| Formula | System | Method | Remark | Vertical photodetachment energy of the anion [eV] |
|---|---|---|---|---|
| gaseous MoCp(OH)2 | name: (cyclopentadienyl)dihydroxomolybdenum | PBE0-D3(BJ)//ωB97X-D3(BJ) | not checked against measurements | 0.91 |
| gaseous TaCl2(OH) | name: dichloro(hydroxo)tantalum | ωB97M-V//ωB97X-D3(BJ) | not checked against measurements; spin-contaminated | 1.34 |